| crystal | case | theory | remark | result |
|---|---|---|---|---|
| amorphous In-Ga mixed oxide with a molar In-to-Ga ratio of 3:1 | O atom (bonded to 2 In and 1 Ga; 3.60 Å from the defect) at an O vacancy (charge 0; the missing O was bonded to 4 In; nearest metals In at 1.9 Å, In at 2.1 Å, In at 2.3 Å, In at 3.0 Å and Ga at 3.2 Å) | LAK on r2SCAN geometries | such values missed their lab check; a learned potential made the glass; it may ionize in a larger cell | C_Q (e²qQ/h) of ¹⁷O 3.99 MHz |
| amorphous In-Zn mixed oxide with a molar In-to-Zn ratio of 2:1 | O atom (bonded to 3 In and 1 Zn; 3.31 Å from the defect) at an O vacancy (charge 0; the missing O was bonded to 3 In and 1 Zn; nearest metals In at 1.7 Å, Zn at 1.8 Å, In at 2.2 Å, In at 3.0 Å and In at 3.3 Å) | HSE06 on r2SCAN geometries | such values missed their lab check; a learned potential made the glass; it may ionize in a larger cell | C_Q (e²qQ/h) of ¹⁷O 4.41 MHz |
| underdense amorphous InGaZnO₄ of density 4.75 g/cm³ | O atom (bonded to 2 In, 1 Ga and 1 Zn at 1.91 to 2.39 Å), defect-free, melt-quenched sample 5 | HSE06 on r2SCAN geometries | such values missed their lab check; a learned potential made the glass | C_Q (e²qQ/h) of ¹⁷O -2.86 MHz |
| amorphous indium gallium zinc oxide with an atomic ratio of In:Ga:Zn = 2:3:1 | O atom (bonded to 2 In and 2 Ga; 2.80 Å from the defect) at an O vacancy (charge +2; the missing O was bonded to 1 In and 2 Ga; nearest metals In at 2.2 Å, Ga at 2.2 Å, Ga at 2.3 Å, In at 3.4 Å and Zn at 3.4 Å) | r2SCAN | such values missed their lab check; a learned potential made the glass | C_Q (e²qQ/h) of ¹⁷O -2.74 MHz; electric field gradient asymmetry parameter 0.72 |
| amorphous indium gallium zinc oxide with an atomic ratio of In:Ga:Zn = 1:1:4 | O atom (of a hydroxyl; neighbours Zn at 2.16 Å (which has 5 O), In at 2.20 Å (6 O), In at 2.26 Å (6 O); H at 0.977 Å; 0.98 Å from the defect) at interstitial H (charge +1; as a hydroxyl; nearest metals Zn at 2.5 Å, Zn at 2.5 Å, In at 2.6 Å, Zn at 2.7 Å and In at 2.7 Å) | HSE06 on r2SCAN geometries | such values missed their lab check; a learned potential made the glass; includes a lasting rearrangement of the glass | C_Q (e²qQ/h) of ¹⁷O -5.62 MHz; electric field gradient asymmetry parameter 0.59 |
| amorphous In-Ga-Zn oxide (In:Ga:Zn = 5:1:6) | O atom (bonded to 2 In and 1 Zn; to 3 In and 1 Zn without the defect; 3.27 Å from the defect) at an O vacancy (charge +2; the missing O was bonded to 1 In, 1 Ga and 1 Zn; nearest metals Zn at 2.4 Å, Ga at 2.7 Å, In at 2.8 Å, Zn at 3.2 Å and Zn at 3.3 Å) | r2SCAN | such values missed their lab check; a learned potential made the glass | C_Q (e²qQ/h) of ¹⁷O 3.01 MHz; electric field gradient asymmetry parameter 0.60 |
| amorphous indium gallium zinc oxide with an atomic ratio of In:Ga:Zn = 3:2:1 | O atom (bonded to 3 In and 1 Zn; 2.55 Å from the defect) at interstitial H (charge +1; as a hydroxyl; nearest metals In at 2.5 Å, In at 2.7 Å, In at 2.7 Å, In at 2.9 Å and Ga at 2.9 Å) | LAK on r2SCAN geometries | such values missed their lab check; a learned potential made the glass | C_Q (e²qQ/h) of ¹⁷O 3.18 MHz |
| amorphous In-Ga-Zn oxide (In:Ga:Zn = 4:2:3) | O atom (bonded to 2 In and 2 Zn; 3.68 Å from the defect) at interstitial H (charge -1; as H on metal; nearest metals Ga at 1.8 Å, In at 1.8 Å, Zn at 2.5 Å, In at 2.8 Å and Ga at 2.8 Å) | LAK on r2SCAN geometries | such values missed their lab check; a learned potential made the glass; usually not the lowest form at this charge | C_Q (e²qQ/h) of ¹⁷O 2.10 MHz |
| amorphous indium gallium zinc oxide with an atomic ratio of In:Ga:Zn = 3:1:1 | O atom (bonded to 2 In and 1 Ga; to 2 In and 2 Ga without the defect; 3.50 Å from the defect) at an O vacancy (charge +2; the missing O was bonded to 3 In; nearest metals In at 2.2 Å, In at 2.2 Å, In at 2.7 Å, In at 3.4 Å and In at 3.6 Å) | r2SCAN | such values missed their lab check; a learned potential made the glass; includes a lasting rearrangement of the glass | C_Q (e²qQ/h) of ¹⁷O 4.75 MHz; electric field gradient asymmetry parameter 0.59 |
| amorphous Ga-Zn mixed oxide with a molar Ga-to-Zn ratio of 1:1 | O atom (bonded to 2 Ga and 1 Zn; 3.51 Å from the defect) at interstitial H (charge -1; as H on metal; nearest metals Ga at 1.6 Å, Ga at 2.2 Å, Ga at 3.0 Å, Zn at 3.1 Å and Zn at 3.3 Å) | r2SCAN | such values missed their lab check; a learned potential made the glass; usually not the lowest form at this charge | C_Q (e²qQ/h) of ¹⁷O 4.93 MHz; electric field gradient asymmetry parameter 0.58 |
| amorphous In-Ga oxide (In:Ga = 1:5) | O atom (bonded to 4 Ga; 3.84 Å from the defect) at interstitial H (charge +1; as a hydroxyl; nearest metals Ga at 2.4 Å, Ga at 2.5 Å, In at 2.7 Å, Ga at 2.8 Å and Ga at 3.0 Å) | HSE06 on r2SCAN geometries | such values missed their lab check; a learned potential made the glass | C_Q (e²qQ/h) of ¹⁷O 3.19 MHz |
| amorphous In-Zn mixed oxide with a molar In-to-Zn ratio of 5:1 | O atom (of a hydroxyl; neighbours In at 2.24 Å (which has 6 O), In at 2.27 Å (6 O), In at 2.33 Å (6 O); H at 1.007 Å; 1.01 Å from the defect) at interstitial H (charge +1; as a hydroxyl; nearest metals Zn at 2.2 Å, In at 2.5 Å, In at 2.5 Å, Zn at 2.7 Å and In at 2.8 Å) | r2SCAN | such values missed their lab check; a learned potential made the glass; the sign means little, as η is near 1 | C_Q (e²qQ/h) of ¹⁷O 4.33 MHz; electric field gradient asymmetry parameter 0.93 |